Simulation summary

Within r²SCAN, CsAsOF₄ (space group P2₁/c, monoclinic) is found to have a static dielectric constant ε0 of 5.2.
Within r²SCAN, zinc-blende BeSe is found to have a large-polaron binding energy for holes of 36 meV and an electron polaron binding energy (Fröhlich model) of 28 meV.